compound & space group & case & method & remark & result \\
\hline
lanthanum yttrium aluminum oxide (LaYAl$_2$O$_6$) & R32 & [0001] axis strained uniaxially by +1.2% & DFT-PBEsol & doubtful & reciprocal of the direction-averaged inverse hole effective mass 1.659 m₀ \\
NaNbO$_2$S & P4/mmm & - & DFT-PBEsol & doubtful & reciprocal of the direction-averaged inverse hole effective mass 0.410 m₀ \\
lithium oxide (Li$_2$O) & Fm$\bar{3}$m & pressurized to 6 GPa & GLLB-SC & - & reciprocal of the direction-averaged inverse hole effective mass 1.853 m₀ \\
GeF$_2$ & P2$_1$2$_1$2$_1$ & [001] axis strained uniaxially by +3% & DFT-PBE & - & reciprocal of the direction-averaged inverse hole effective mass 2.430 m₀ \\
cadmium zinc telluride (CdZn$_2$Te$_3$) & C222$_1$ & ε$_{biax}$ = +1.5% in the (100) plane & revPBE+D3 & - & reciprocal of the direction-averaged inverse hole effective mass 0.202 m₀; strain energy per atom 1.803 meV atom⁻¹; mean in-plane stress σ$_∥$ (positive = tensile) 0.628 GPa \\
MgZn4S4Se & R3m & -0.75% uniaxial strain along [1-100] & DFT (LDA) & - & reciprocal of the direction-averaged inverse hole effective mass 0.393 m₀; strain energy per atom 0.340 meV atom⁻¹; uniaxial tensile stress (negative in compression) -0.645 GPa \\
potassium lanthanum hafnium oxide (KLaHf$_2$O$_6$) & I$\bar{4}$2m & - & DFT (LDA) & - & reciprocal of the direction-averaged inverse hole effective mass 1.250 m₀ \\
HfSi$_5$N$_8$ & Pm & ε$_{biax}$ = +2.4% in the (001) plane & GFN1-xTB (tight binding) & - & reciprocal of the direction-averaged inverse hole effective mass 2.316 m₀; strain energy per atom 11.11 meV atom⁻¹; mean in-plane stress σ$_∥$ (positive = tensile) 6.069 GPa \\
BaPbZrHfO$_6$ & Pmmm & - & DFT-PBEsol & doubtful & reciprocal of the direction-averaged inverse hole effective mass 1.633 m₀ \\
CsSnClI$_2$ & Pmmm & [010] axis strained uniaxially by -0.5% & PBE+D3(BJ) & - & reciprocal of the direction-averaged inverse hole effective mass 0.348 m₀; strain energy per atom 0.183 meV atom⁻¹; uniaxial tensile stress (negative in compression) -0.288 GPa \\
SnGeO4 & F-43m & - & LAK & doubtful & reciprocal of the direction-averaged inverse hole effective mass 2.641 m₀ \\
Cs$_4$SnTeS$_3$ & Imm2 & Cm-type order, 33% pairs of dissimilar atoms & DFT-PBEsol & doubtful & reciprocal of the direction-averaged inverse hole effective mass 2.222 m₀ \\
Ba3SrZr2Hf2O12 & I4mm & - & DFT-PBE & doubtful & reciprocal of the direction-averaged inverse hole effective mass 1.204 m₀ \\
Y$_2$CdP$_2$Br$_2$ & R3m & - & DFT-PBE & doubtful & reciprocal of the direction-averaged inverse hole effective mass 1.508 m₀ \\
ordered GeS$_{0.25}$Se$_{0.75}$ & Pm & [001] axis strained uniaxially by +0.5% & rev-vdW-DF2 & doubtful & reciprocal of the direction-averaged inverse hole effective mass 0.466 m₀ \\
K$_2$ZnSiH$_8$ & P3m1 & - & r²SCAN+D3(BJ) & doubtful & reciprocal of the direction-averaged inverse hole effective mass 2.108 m₀ \\
Mg$_2$SnZrS$_2$O$_4$ & I4/m & - & DFT (LDA) & - & reciprocal of the direction-averaged inverse hole effective mass 1.181 m₀ \\
indium gallium aluminum nitride (In$_4$Ga$_3$AlN$_8$) & P$\bar{4}$ & - & DFT-PBEsol & - & reciprocal of the direction-averaged inverse hole effective mass 0.203 m₀ \\
ordered ZnS$_{0.6}$Se$_{0.4}$ & R3m & +4.5% shear deformation between [0001] and [1$\bar{1}$00] & DFT-PBEsol & - & reciprocal of the direction-averaged inverse hole effective mass 0.329 m₀; strain energy per atom 3.474 meV atom⁻¹; shear stress σ$_s$ 1.208 GPa \\
Zn2SSe & P3m1 & - & DFT-PBEsol & - & reciprocal of the direction-averaged inverse hole effective mass 0.340 m₀ \\
Sn4SSe2Te & Pm & - & DFT (LDA) & - & reciprocal of the direction-averaged inverse hole effective mass 0.253 m₀ \\
ordered MoS$_{0.5}$Se$_{1.5}$ & P$\bar{6}$m2 & ε$_{biax}$ = -0.5% in the (0001) plane & GFN1-xTB (tight binding) & doubtful: it relaxed to a cell whose proportions differ from the given one's by over 8% & reciprocal of the direction-averaged inverse hole effective mass 1.516 m₀; strain energy per atom 0.438 meV atom⁻¹; mean in-plane stress σ$_∥$ (positive = tensile) -0.774 GPa \\
Zn2As2O7 & C2/m & +1% uniaxial strain along [010] & DFT-PBE & - & reciprocal of the direction-averaged inverse hole effective mass 1.715 m₀; strain energy per atom 0.305 meV atom⁻¹; uniaxial tensile stress (negative in compression) 0.850 GPa \\
marcasite-type OsP2 & Pnnm & - & DFT-PBE & doubtful & reciprocal of the direction-averaged inverse hole effective mass 0.932 m₀ \\